Simulation summary

verbeekite (palladium diselenide) by optB88-vdW (remark: doubtful: it includes the strain energy of another functional's geometry) → E − E_1T 4.09 meV/atom